Calculated properties

| compound | symmetry | method | result |
|---|---|---|---|
| Ba6Nd2YMo3O18 | C2/m | r2SCAN+U | free energy of adsorbed OH -0.55 eV; overpotential of oxygen evolution 1.85 V; free energy of the step from OH to O 0.39 eV; distance from 1.6 eV of the free energy of the step from OH to O 1.21 eV |
| CaMoO3 | Pnma | r2SCAN+U | free energy of adsorbed OH -0.59 eV; overpotential of oxygen evolution 1.42 V; free energy of the step from OH to O 0.59 eV; distance from 1.6 eV of the free energy of the step from OH to O 1.01 eV |
| lammerite (copper(II) orthoarsenate) | - | r2SCAN | free energy of adsorbed OH 1.62 eV; overpotential of oxygen evolution 1.12 V; free energy of the step from OH to O 2.35 eV; distance from 1.6 eV of the free energy of the step from OH to O 0.75 eV |
| nickel(II) stannate | R-3 | r2SCAN+U | free energy of adsorbed OH 1.64 eV; overpotential of oxygen evolution 0.98 V; free energy of the step from OH to O 2.21 eV |
| Fe5V(PO4)6 | R3 | r2SCAN+U | free energy of adsorbed OH 1.34 eV; overpotential of oxygen evolution 1.25 V; free energy of the step from OH to O 2.48 eV; distance from 1.6 eV of the free energy of the step from OH to O 0.88 eV |